Within optB88-vdW//rev-vdW-DF2, the reaction BC* → B* + C* on Ni-terminated δ-Ni2Si(100) (axes b < a < c) (remark: the same calculation in rev-vdW-DF2 missed its lab check) is found to have an activation energy from the adsorbed reactant of 1.39 eV. the reaction Al(CH3)3F* → Al(CH3)2F* + CH3* on Ru(0001) was studied in RPBE//rev-vdW-DF2 (remark: a bond is so stretched that an adsorbate may be little more than its pieces; a pose with a barely broken bond is lower; a reactant or product has no intact minimum), where its activation energy from the adsorbed reactant equals 0.04 eV. the reaction IrF6* → IrF5* + F* on Ir(211) was studied in RPBE//rev-vdW-DF2, where its activation energy from the adsorbed reactant equals 0.03 eV and its saddle-point energy with respect to the gaseous reactant equals -1.72 eV. Within optB88-vdW//rev-vdW-DF2, Co(CO)(NO)* → Co(CO)* + NO* on Al/Co-terminated CoAl(110) (remark: the same calculation in rev-vdW-DF2 missed its lab check; the saddle has no imaginary mode on a rigid slab) is found to have an activation energy from the adsorbed reactant of 0.52 eV. Within optB88-vdW//rev-vdW-DF2, the reaction Si(CH3)(N(C(CH3)(NCH3))(CH3))* → Me-amd* + SiCH3* on Ni(111) (Me-amd: N,N'-dimethylacetamidinate) (remark: the same calculation in rev-vdW-DF2 missed its lab check) is found to have an activation energy from the adsorbed reactant of 0.21 eV. the decomposition of surface-bound MoCl5 to surface-bound MoCl4 and Cl on Mo(110) already carrying 8.0 Cl adatoms per nm² (surface cell area 1.12 nm²) was studied in optB88-vdW//rev-vdW-DF2 (remark: the same calculation in rev-vdW-DF2 missed its lab check on clean surfaces' barriers; the layer rearranges into a higher form than its reference, and a lower one may exist; an adsorbed state may be short-lived; the barrier may be too high, as the path starts above the reactants' lowest state; the barrier may be too low, as DFT didn't follow the whole path), where its activation energy from the adsorbed reactant equals 0.61 eV and its transition-state energy relative to the separately adsorbed products equals 0.75 eV. Within RPBE//rev-vdW-DF2, the reaction BN* → B* + N* on Al/Ir-terminated IrAl(110) is found to have an activation energy from the adsorbed reactant of 1.65 eV. Within RPBE//rev-vdW-DF2, the SiH3I* ⟶ SiH2I* + H* dissociation on the mixed Ru/Si-terminated (110) facet of RuSi (CsCl type) (remark: a pose with a barely broken bond is lower; it probably has a faster way to split) is found to have an activation energy from the adsorbed reactant of 0.34 eV. the splitting of surface-bound OH into adsorbed hydrogen and oxygen atoms on Rh(211) was studied in RPBE//rev-vdW-DF2, where its activation energy from the adsorbed reactant equals 1.09 eV. the reaction Si2H6* → SiH3SiH2* + H* on Si/Ti-terminated C54-TiSi2(131) (axes a < b < c) was studied in rev-vdW-DF2 (remark: this method missed its lab check), where its activation energy from the adsorbed reactant equals 0.01 eV and its saddle-point energy with respect to the gaseous reactant equals -1.70 eV. Al(CH3)3(a) → Al(CH3)2(a) + CH3(a) on the tungsten (110) surface was studied in optB88-vdW//rev-vdW-DF2 (remark: the same calculation in rev-vdW-DF2 missed its lab check; the saddle is mainly another motion than the bond's breaking), where its activation energy from the adsorbed reactant equals 0.02 eV and its saddle-point energy with respect to the gaseous reactant equals -1.73 eV. Within optB88-vdW//rev-vdW-DF2, the reaction Si3H8* → SiH3SiHSiH3* + H* on Si-terminated Mo3Si(110) (remark: the same calculation in rev-vdW-DF2 missed its lab check; it probably has a faster way to split) is found to have an activation energy from the adsorbed reactant of 0.49 eV and a saddle-point energy with respect to the gaseous reactant of -1.46 eV.